Computed values

Crystal, Space group, System, Theory, Remark, Result
In5GaAs4Sb2, Pmm2, "neutral V_In (site 1 of 5), 24 atoms per supercell, pure elements as reference", optPBE-vdW, doubtful: it includes the strain energy of another functional's geometry, ΔEf 2.82 eV
VSb2Se4, C2/m, "neutral v_Sb (site 1 of 2), 28 atoms per supercell, pure elements as reference", r2SCAN, doubtful: it includes the strain energy of another functional's geometry, ΔEf 0.40 eV
TaPd6Zn, P4/mmm, -, PBEsol, -, volume per atom 14.6 Å3/atom
CaCuBi, P4/nmm, -, HSE12s, -, computed energy gap 0.00 eV
HfZr2Se3Te3, Cm, -, r²SCAN+D3(BJ), -, electronic DOS in a window of about ±0.4 eV centered on the Fermi energy 0.190 states/eV per atom
Sc3Ga3Al2N8, Cmm2, "neutral V_Ga (site 2 of 2), 32 atoms per supercell, pure elements as reference", LDA, doubtful: it includes the strain energy of another functional's geometry, ΔEf 7.73 eV
YPd3Al2, P63/mmc, -, HSE06, -, electronic DOS in a window of about ±0.4 eV centered on the Fermi energy 0.363 states/eV per atom
P4N6O, Pnnm, "(010) slab, 6.9-Å-thick slab", AM05, doubtful: it includes the strain energy of another functional's geometry, E_surf 1.16 J/m^2
TiZrSeO5, Pm, -, rev-vdW-DF2, -, volume per atom 12.8 Å3/atom
Ag6Al, R-3, "(0001) surface, 4.7 Å film", HSE06, -, computed energy gap 0.00 eV
Co3AgCu2, Pm, -, r2SCAN, -, computed energy gap 0.00 eV
L12 TaRh3, -, "Nb_Rh, sublattice concentration 1/24", PBEsol, -, substitutional energy 0.98 eV
TiNi2Si6, C2/m, -, r2SCAN, -, electronic DOS in a window of about ±0.4 eV centered on the Fermi energy 0.388 states/eV per atom
Y2Pt3CuGe4, C222, "Ni substituting for Pt (4-fold site), 1 in 9", r2SCAN, -, cell length a 5.922 angstrom; lattice parameter b 5.911 angstrom; lattice constant c 10.23 angstrom; average bond length at the dopant site (4 nearest neighbors) 2.370 angstrom; ΔV_atom/V_atom -1.168 %
NbMoS2Se2, P3m1, -, r²SCAN+rVV10, -, electronic DOS in a window of about ±0.4 eV centered on the Fermi energy 0.383 states/eV per atom
Bi3SeS3, P21/m, "Te_Se, sublattice concentration 1/4", optB86b-vdW, -, electronic DOS in a window of about ±0.4 eV centered on the Fermi energy 0.269 states/eV per atom